First-principles data

β-Si₃N₄(0001) with 6.0 × 10¹⁴ cm⁻² OH and 6.0 × 10¹⁴ cm⁻² NH, reaction O-H* + HfCl4 → O-HfCl3* + HCl, surface cell area 1.50 nm² | rev-vdW-DF2//r2SCAN+rVV10 (remark: r2SCAN+rVV10 missed its lab check on barriers; a lower path may exist; the slab has a lower form) | TS energy relative to separated reactants 0.30 eV
a-HfO₂ with a surface OH coverage of 6.7 per nm², reaction O-H* + Hf(NEtMe)4 → O-Hf(NEtMe)3* + HNEtMe (Hf(NEtMe)4 = tetrakis(ethylmethylamido)hafnium) at a full inhibitor layer of acetic acid (bound by AcOH + OH* → C2H3O2* + H2O; 6.7 per nm²), less one molecule per cell,, surface cell area 1.19 nm² | optB88-vdW//r2SCAN+rVV10 (remark: not checked against measurements; a surface atom is drawn up, over an unknown barrier; from a constrained structure, not a true saddle; one patch of a glass that a learned potential made; the true top may be higher) | TS energy relative to separated reactants -0.26 eV | transition-state energy difference between the inhibited and uninhibited surfaces (inhibited − uninhibited, each at its best site) 1.91 eV
a-SiO₂ with a surface OH coverage of 4.1 per nm², reaction O-H* + Hf(NMe2)4 → O-Hf(NMe2)3* + HNMe2 (Hf(NMe2)4 = tetrakis(dimethylamido)hafnium) at a full inhibitor layer of (3-aminopropyl)triethoxysilane (bound by APTES + H* → SiC7H18NO2* + C2H6O; 1.4 per nm²), surface cell area 1.45 nm² | HSE06-D3(BJ)//r2SCAN+rVV10 (remark: not checked against measurements; from a constrained structure, not a true saddle; one patch of a glass that a learned potential made; the slab has a lower form) | TS energy relative to separated reactants -0.21 eV | activation barrier relative to the adsorbed state 0.52 eV
hydroxylated monoclinic ZrO₂ (-111) surface with a bridging OH density of 4.5 nm⁻², reaction O-H* + Ru(tmm)(CO)3 → O-Ru(CO)3(tmm·H)* (Ru(tmm)(CO)3 = tricarbonyl(trimethylenemethane)ruthenium) at a full inhibitor layer of aniline (bound by aniline + OH* → C6H6N* + H2O; 2.3 per nm²), less one molecule per cell,, surface cell area 1.33 nm² | optB88-vdW//r2SCAN+rVV10 (remark: not checked against measurements; other bonds change too) | TS energy relative to separated reactants 0.13 eV | activation barrier relative to the adsorbed state 1.24 eV | transition-state energy difference between the inhibited and uninhibited surfaces (inhibited − uninhibited, each at its best site) 0.01 eV | energy of the adsorbed products relative to the separated reactants -0.32 eV
a-TiO₂ with a surface OH coverage of 4.1 per nm², reaction Ru(tmm)(CO)3 → Ru(tmm)(CO)2* + CO (Ru(tmm)(CO)3 = tricarbonyl(trimethylenemethane)ruthenium) at a full inhibitor layer of pyridine (bound by pyridine + H* → C5H6N*; 1.4 per nm²), surface cell area 1.46 nm² | r2SCAN+rVV10 (remark: not checked against measurements; an unconfirmed saddle; one patch of a glass that a learned potential made; the reference layer relaxed to a lower form) | TS energy relative to separated reactants 1.01 eV | activation barrier relative to the adsorbed state 1.75 eV | transition-state energy difference between the inhibited and uninhibited surfaces (inhibited − uninhibited, each at its best site) 0.03 eV
W(110) (clean surface), reaction Mo(CO)6 → Mo(CO)5* + CO* at a full inhibitor layer of hexanethiol (bound by HexSH → C6H13S* + ½ H2; 6.1 per nm²), less one molecule per cell,, surface cell area 1.48 nm² | rev-vdW-DF2//r2SCAN+rVV10 (remark: not checked against measurements; a lower path may exist; the reference layer relaxed to a lower form; the top may be a constrained point on the way into the layer) | TS energy relative to separated reactants 3.04 eV | transition-state energy difference between the inhibited and uninhibited surfaces (inhibited − uninhibited, each at its best site) 7.88 eV
Mo(110) (clean surface), reaction Mo(cht)(CO)3 → Mo(cht)(CO)3* (between the inhibitors; Mo(cht)(CO)3 = tricarbonyl(cycloheptatriene)molybdenum) at a full inhibitor layer of (dimethylamino)trimethylsilane (bound by SiMe3(NMe2) → SiC5H14N* + ½ H2; 2.0 per nm²), surface cell area 1.54 nm² | rev-vdW-DF2//r2SCAN+rVV10 (remark: not checked against measurements; the inhibitors move aside, over an unknown barrier; the top may be a constrained point on the way into the layer) | TS energy relative to separated reactants 0.11 eV | activation barrier relative to the adsorbed state 0.61 eV
Cu(111) (clean surface), reaction AlMe3 → C3H8Al* + H* (by C-H scission; AlMe3 = trimethylaluminium) at a full inhibitor layer of butanethiol (bound by BuSH → C4H9S* + ½ H2; 6.1 per nm²), surface cell area 1.48 nm² | optB88-vdW//r2SCAN+rVV10 (remark: not checked against measurements; a structure isn't fully relaxed; from a constrained structure, not a true saddle; includes a rearrangement of the surface; the inhibitors move aside, over an unknown barrier) | TS energy relative to separated reactants 2.84 eV | activation barrier relative to the adsorbed state 3.31 eV | transition-state energy difference between the inhibited and uninhibited surfaces (inhibited − uninhibited, each at its best site) 2.42 eV
bare Ru(0001), reaction [C4H9S]* + Hf(MeCp)2Me(OMe) → Me* + [C4H9S]Hf(MeCp)2(OMe) (Hf(MeCp)2Me(OMe) = methoxo(methyl)bis(methylcyclopentadienyl)hafnium) at a full inhibitor layer of butanethiol (bound by BuSH → C4H9S* + ½ H2; 5.7 per nm²), less one molecule per cell,, 1.57 nm² cell | rev-vdW-DF2//r2SCAN+rVV10 (remark: not checked against measurements; from a constrained structure, not a true saddle) | TS energy relative to separated reactants 3.47 eV | activation barrier relative to the adsorbed state 4.15 eV
a-Al₂O₃ with a surface OH coverage of 7.2 per nm², reaction OH* + triazole → C2H2N3* + H2O (triazole = 1,2,4-triazole), surface cell area 1.11 nm² | r2SCAN+rVV10 (remark: this method missed its lab check on barriers; a lower path may exist; one patch of a glass that a learned potential made; other bonds change too; the slab has a lower form) | TS energy relative to separated reactants -0.54 eV
amorphous Ta2O5 with 4.7 OH per nm², reaction [C5H7O2]* + Ru(EtCp)2 → EtCp* + [C5H7O2]Ru(EtCp)* (Ru(EtCp)2 = bis(ethylcyclopentadienyl)ruthenium) at a full inhibitor layer of acetylacetone (enol) (bound by Hacac + OH* → C5H7O2* + H2O; 3.1 per nm²), less one molecule per cell,, 1.27 nm² cell | rev-vdW-DF2//r2SCAN+rVV10 (remark: not checked against measurements; a lower path may exist; from a constrained structure, not a true saddle; one patch of a glass that a learned potential made; the constraint may raise the top; the slab has a lower form) | TS energy relative to separated reactants 3.35 eV | activation barrier relative to the adsorbed state 4.32 eV
TiN (100), bare, reaction Hf(NMe2)4 → C8H23HfN4* + H* (by C-H scission, on the surface's metal atoms; Hf(NMe2)4 = tetrakis(dimethylamido)hafnium) at a full inhibitor layer of bis(dimethylamino)dimethylsilane (bound by SiMe2(NMe2)2 → SiC4H12N* + C2H6N*; 1.1 per nm²), less one molecule per cell,, surface cell area 1.78 nm² | optB88-vdW//r2SCAN+rVV10 (remark: not checked against measurements) | TS energy relative to separated reactants -0.41 eV | activation barrier relative to the adsorbed state 2.49 eV | transition-state energy difference between the inhibited and uninhibited surfaces (inhibited − uninhibited, each at its best site) 1.37 eV
H-containing amorphous SiOCN (11 at.% H, simulated as Si₄₀O₄₀N₁₈C₁₀H₁₄), reaction Si-N + H2O → Si-OH + H-N of one molecule with one Si-N bond, single representative site, d(Si–N) = 1.76 Å, attacked Si coordination: 2 O + 2 N, leaving N coordination: 3 Si, ∠Si–N–Si = 119° and 124° to the breaking bond | rev-vdW-DF2 on r2SCAN+rVV10 geometries (remark: barely checked against measurements; the glass is a bond-switching model; probably about 0.2 eV too low, to judge by coupled cluster on molecules; includes a lasting rearrangement of the glass) | E(TS) − E(free molecule) − E(empty glass) 1.41 eV
GaN (0001) growth surface, 2×2, with N adatoms and H surface coverage, reaction CH3(g) + H* → CH4(g) (abstraction by a radical) at a surface N adatom, 1.05 nm² supercell | RPBE//r2SCAN+rVV10 (remark: r2SCAN+rVV10 missed its lab check on barriers; a higher saddle may lie on the way; the barrier may be largely the molecule's release from another site) | transition state energy with respect to the isolated reactants 0.39 eV | Eb,rev referenced to the adsorbed products 0.36 eV
amorphous organosilicate dielectric (SiCOH) with a CH₂ bridge fraction of 0.25 (model composition Si₃₂C₁₆O₄₈H₃₂), reaction Si-C + H2 → Si-H + H-C of one molecule with one Si-C bond, one bond selected for low ETS, r = 1.86 Å, θ(Si–C–X) = 99°/107°/132°, nearest neighbors of attacked Si: 1 O and 3 C, of leaving C: 2 H and 2 Si | r2SCAN+rVV10 (remark: barely checked against measurements; the glass is a bond-switching model; other bonds change too; probably about 0.2 eV too low, to judge by coupled cluster on molecules) | E(TS) − E(free molecule) − E(empty glass) 2.67 eV | ΔE‡ relative to the molecule's lowest minimum beside the bond 2.68 eV
a-Si₄O₅N₂, reaction Si-O + HF → Si-F + H-O of one molecule with one Si-O bond, site selected as typical, Si–O distance 1.59 Å, first shell of 4 O for the attacked Si and 2 Si for the leaving O, Si–O–Si = 128° | r2SCAN+rVV10 (remark: barely checked against measurements; a learned potential made the glass; probably about 0.2 eV too low, to judge by coupled cluster on molecules; the attacked bond doesn't fully break; a higher saddle may lie on the way) | E(TS) − E(free molecule) − E(empty glass) 1.10 eV | ΔE‡ relative to the molecule's lowest minimum beside the bond 1.53 eV
a-MgSiO₃, reaction Si-O + HF → Si-F + H-O of one molecule with one Si-O bond, on average for 3 bonds taken as representative | r2SCAN+rVV10 (remark: barely checked against measurements; a learned potential made the glass; probably about 0.2 eV too low, to judge by coupled cluster on molecules; the search is unsure in glasses with a metal; many such bonds gave no path; at some sites the attacked bond doesn't fully break; at some sites a higher saddle may lie on the way) | E(TS) − E(free molecule) − E(empty glass) 1.32 eV
bare (010) surface plane of NiSi (Pnma indexing, shortest cell edge along b), reaction HfCl4 → HfCl3* + Cl* at a full inhibitor layer of (dimethylamino)trimethylsilane (bound by SiMe3(NMe2) → SiC5H14N* + ½ H2; 0.9 per nm²), surface cell area 1.13 nm² | r2SCAN+rVV10 (remark: not checked against measurements; the slab has a lower form) | TS energy relative to separated reactants -1.08 eV | activation barrier relative to the adsorbed state 0.67 eV | transition-state energy difference between the inhibited and uninhibited surfaces (inhibited − uninhibited, each at its best site) 0.66 eV | energy of the adsorbed products relative to the separated reactants -1.59 eV